| Compound | Symmetry | Method | Result | expt. |
|---|---|---|---|---|
| C15 MgZn2 | Fd-3m | r2SCAN | formation energy -0.15 eV/atom | MgZn2 (MgZn2 type (C14), P63/mmc): formation enthalpy -32.7 kJ/mol (298 K) |
| V₄CuCaO₁₂ | P1̄ | LDA | magnetic moment 0.00 μB/atom | - |